PET-MAD-S 1.6 (machine-learned potential) predicts that tetragonal Al4 As1 N1 P2 (P$\bar{4}$m2) has a G$_{VRH}$ of 59.16 GPa, a polycrystalline Young's modulus (Hill) of 146.8 GPa, a C11 of 177.8 GPa, a C12 of 39.51 GPa, a C13 of 67.98 GPa and a C33 of 143.5 GPa.

Stillinger-Weber (force field) predicts that orthorhombic Hg2 S2 Te3 Zn3 (Imm2) has a V/N of 26.7 Å³/atom.

Stillinger-Weber (force field) predicts that monoclinic Hg2 S1 Se4 Te1 Zn4 (C2) has a bulk modulus K of 64 GPa.

DFT (LDA) predicts that orthorhombic Al4 As3 Ga1 P2 (Imm2) has a V/N of 21.3 Å³/atom.

DFT (PBEsol) predicts that orthorhombic Ge1 Mg2 O4 (Fddd) has a formation enthalpy of -2.29 eV atom⁻¹.

DFT (r2SCAN) gives hexagonal Ga1 Hf2 N1 (P6$_{3}$/mmc) a density ρ of 11.90 g cm⁻³, an average nearest-neighbor distance ⟨d$_{NN}$⟩ of 2.398 Å, an a-axis lattice constant of 3.205 Å, a lattice constant c of 13.82 Å and an average of the 3 shortest interatomic distances from the Hf site of 2.241 Å.

DFT (PBEsol) gives CoGeN2 (P63/mmc) a formation enthalpy of 0.30 eV atom⁻¹.

PET-OMat-S (machine-learned potential) gives cubic Hg1 Rb2 Te1 (Fm$\bar{3}$m) a bulk modulus K of 12 GPa.

DFT (PBEsol) gives tetragonal As1 Rb1 Sr1 (P4/nmm) a V/N of 38.5 Å³/atom.

DFT (LDA) predicts that Pt6AuMn (Fm-3m) (remark: not the ground state) has an electron spin polarization in an energy window around E$_{F}$ of -3.60 % and a largest single-site spin moment (m$_{max}$) of 3.800 μB.

rev-vdW-DF2 predicts that monoclinic Mo1 S2 Se2 Sn1 (Pm) has an average DOS within approximately ±0.2 eV of the Fermi level of 0.329 states/eV per atom, a G$_{VRH}$ of 21.49 GPa, a polycrystalline Young's modulus (Hill) of 53.13 GPa and a Voigt-Reuss-Hill Poisson ratio ν$_{VRH}$ of 0.236.

TPSS gives orthorhombic Au1 Ca1 La1 Pd1 (Amm2) (with the lattice vectors of CaLaPdCu) an average DOS within approximately ±0.2 eV of the Fermi level of 0.625 states/eV per atom and a Fermi velocity averaged over the Fermi surface of 4.465 10⁵ m/s.

HISS+SOC predicts that monoclinic Bi2 Mg1 O6 (C2/m) (remark: doubtful) has a directionally averaged hole effective mass (harmonic mean) of 2.730 mₑ.

DFT (r2SCAN) predicts that vacancy-ordered double perovskite Rb2SnBr6 (Fm-3m) has a formation enthalpy of -1.52 eV atom⁻¹.

B3LYP predicts that tetragonal Cl4 H2 K1 Tl1 (I422) has a computed smallest valence-to-conduction band gap at the same k-point of 5.693 eV.

PET-MAD-S 1.6 (machine-learned potential) gives monoclinic Au2 Cs1 K2 P2 Rb1 (Pm) ((001)-plane biaxial strain: -2%) a V/N of 30.3 Å³/atom.